Simulation summary

Formula, Space group, Functional, Calculated energy band gap [eV]
orthorhombic InAl2AsTe3, Pmm2, PBE, 0.42
tetragonal Cu3Ga7S12, P-4, HSE06+D3, 2.02
tetragonal AgAu2, I4/mmm, r²SCAN, 0.00
orthorhombic LiNb2N3, Immm, r²SCAN, 0.00
BaCa2Cu6Zn9, P6/mmm, r²SCAN, 0.00
monoclinic RbKTeSe2, Cm, an optimally tuned hybrid with spin-orbit coupling, 1.94
orthorhombic Sr2Be2AsP3, Imm2, HSE06, 0.42
rhombohedral YGaS2, R3m, HSE06, 1.80
orthorhombic LiCa2NiN2, Pmmm, r²SCAN, 0.24
RbBr2Cl, R3m, HSE06, 3.19
orthorhombic NbW, Cmme, r²SCAN, 0.00
Sc2Ta4O2Se11, P-1, evGW0, 1.33